compound, space group, theory, remark, result
ZnO, P4/nmm, DFT (LDA), doubtful, density of states within about 0.2 eV of the Fermi level 0.055 states/eV per atom
NbSeTe, P63mc, DFT (LDA), -, density of states within about 0.2 eV of the Fermi level 1.007 states/eV per atom
CSn9, I-4, LAK, -, density of states within about 0.2 eV of the Fermi level 0.017 states/eV per atom
fluorite-type ScH2, Fm-3m, DFT-r2SCAN, -, density of states within about 0.2 eV of the Fermi level 0.222 states/eV per atom; mean Fermi velocity 5.941 10⁵ m/s
MnP-type NiGe, -, DFT-r2SCAN, -, density of states within about 0.2 eV of the Fermi level 0.277 states/eV per atom
Ti3HfSi2Ge2, Pmmm, DFT-PBE, -, density of states within about 0.2 eV of the Fermi level 0.580 states/eV per atom
Pt2Mn3Re3, Amm2, DFT-PBE, doubtful, density of states within about 0.2 eV of the Fermi level 0.459 states/eV per atom
Zn2Mg6BN, P4/mmm, DFT-PBE, -, density of states within about 0.2 eV of the Fermi level 0.420 states/eV per atom